Within DFT-LDA, manganese monosulfide (F-43m, no. 216) (2 GPa) (remark: doubtful: it includes the strain energy of another functional's geometry) is found to have a ΔH relative to the NiAs structure type of 499.1 meV/atom.